CoH(PF2)* dissociation to Co(PF2)* + H* on the CoAl(110) surface exposing both Al and Co / harmonic transition-state theory on optB88-vdW//rev-vdW-DF2 (remark: the same calculation in rev-vdW-DF2 missed its lab check on barriers) / log10(k_f/s⁻¹) at 200 °C: 11.6 / log10(k_f/s⁻¹) at 300 °C: 11.9 / log10(k_f/s⁻¹) at 400 °C: 12.1 / common logarithm of the rate constant of the back reaction in s⁻¹ per site, at 300 °C and unit coverages: 11.4
Si DB (back bonds: 2 Ge, 1 O) near the HfO2/SiO2/Si0.75Ge0.25(001) interface (Si0.75Ge0.25 pseudomorphic to Si), 0.4 Å into the Si0.75Ge0.25 from interface 4, the lower (001) face of Si0.75Ge0.25 against SiO2, total charge 0, reaction: Si-H → bare Si + H in a nearby bond / r²SCAN (remark: one path at one site in one model; the bonds that change differ from those named; the same calculation in HSE06 missed its lab check) / activation energy of the forward reaction: 2.83 eV / back-reaction barrier, E_b,rev: 1.24 eV / reaction energy ΔE_r (E_FS − E_IS): 1.59 eV
the gas-phase oxidative addition Cu(hfac) + Si2H6 → Cu(SiH3)2(hfac), hfac: hexafluoroacetylacetonate / PW6B95-D3(BJ)//ωB97X-D3(BJ) (remark: the same calculation in ωB97M-V missed its lab check on transition metals' reaction enthalpies; the bond is only partly broken in the product) / enthalpy of reaction at 298 K: -83.0 kJ/mol
bare Cu(111), reaction RuO4 → RuO3* + O* at a full inhibitor layer of benzenethiol (bound by PhSH → C6H5S* + ½ H2; 5.4 per nm²), less one molecule per cell,, 1.48 nm² cell / rev-vdW-DF2//r2SCAN+rVV10 (remark: not checked against measurements; from a constrained structure, not a true saddle; the inhibitors move aside, over an unknown barrier; the top may be a constrained point on the way into the layer) / E_TS relative to the separated reactants: 0.36 eV / ΔE_TS, inhibited minus uninhibited surface, each at its best site: 2.15 eV
amorphous phase of In-Ga-Zn-O with 1:1:2 cation stoichiometry, O atom (bonded to 1 Ga and 2 Zn; 1.95 Å from the defect) at interstitial H (charge +1; as a hydroxyl; nearest metals Zn at 2.2 Å, Zn at 2.5 Å, Zn at 2.5 Å, In at 2.7 Å and Zn at 3.1 Å) / r²SCAN (remark: such values missed their lab check; a learned potential made the glass) / C_Q(¹⁷O): 4.01 MHz / asymmetry η_Q of the quadrupole coupling tensor: 0.63
InGaZnO4 (P2/m), Tc on Ga's site, Ga and Zn ordered in rows, charge +3, spin 1/2, about Cs symmetry, nucleus: O with 1 Tc at 1.84 Å and 3 In at 2.34 to 2.38 Å, 1.84 Å from the atom with the most spin / HSE06 / atomic p spin population ρ_p (PAW sphere): 0.052 electrons
H2SO4-assisted hydrolysis of the Si–N bond in the silicon nitride cluster model Si(NHSiH3)3-NH2 in aqueous solution, 3 further explicit waters, etchant at 1 mol/L, its parts already together, associative path / LC-ωPBE-D3(BJ)/SMD//B3LYP-D4 (remark: this method missed its lab check; in ωB97M-V/SMD it lies below a neighboring minimum, so is no barrier from that side) / Gibbs free energy change at 25 °C from the isolated reactants to the third transition state (transfer of hydrogen): -19.7 kJ/mol
Si(111) covered by 1 ML H (one per top Si atom), etch step (*Si)3SiF + HF(g) + H2O(g) → (*Si)2SiF2 + *SiH + H2O(g) (HF breaking the Si-Si back bond, with H2O as the proton's relay), 1.15 nm² cell / transition-state theory on RPBE//r2SCAN+rVV10 (remark: r2SCAN+rVV10 missed its lab check on barriers; a lower path may exist; other bonds change too) / log10 of the rate constant (s⁻¹) from the adsorbed state at 25 °C: -25.0 / log10 of the rate constant (s⁻¹) from the adsorbed state at 250 °C: -9.6
C-type La2O3, Li at an interstitial site (Li(i)) / HSE06 (remark: r2SCAN misplaces the host's 4f levels; a lower state may be missing; a less sure level; may be too shallow; the host's gap may be too narrow; this method missed its lab check) / (1+/0) charge transition level above the VBM: 4.42 eV / (1+/0) charge transition level below the CBM: 0.52 eV
molybdenite (MoS2) (P63/mmc, no. 194), Ga substitutional on Mo (Ga(Mo)) / r2SCAN+rVV10 with HSE06 band edges (remark: a lower state may be missing; this method missed its lab check) / (1-/2-) charge transition level above the VBM: 0.95 eV / (1-/2-) charge transition level below the CBM: 0.53 eV
Cu2CaSi2 (I4/mmm, no. 139) / r2SCAN + spin-orbit coupling (remark: not checked against measurements) / A_FS (sum of spin-up and spin-down): 24.8 Å⁻² / Fermi velocity averaged over the Fermi surface: 8.80 ×10⁵ m/s / electronic density of states at the Fermi energy, N(E_F): 0.287 states/(eV atom)
V(NH2)(g) + e⁻ → V(g) + NH2⁻(g) / CCSD(T)//ωB97X-D3(BJ) (remark: not checked against measurements; a ground state's spin is unsure) / thermochemical onset at 0 K: 2.64 eV